crystal	space group	system	theory	remark	DOS near E_F (about ±0.2 eV) [states/eV per atom]
Ag3Al7	-	(110) thin film, ~12 Å thick ({551} of the parent cubic lattice), outermost Al replaced by In	r2SCAN	-	0.361
La3Pd6Zn2Al	P-3m1	(10-10) face, 14.7 Å thick layer	HSEsol	-	0.444
Sc3Rh2Ag	P4/mmm	-	r²SCAN+D3(BJ)-ATM	doubtful: the k-mesh, or the interpolation on it, may be too coarse	0.460
BaPtIn3	P4/nmm	-	r2SCAN	doubtful	0.548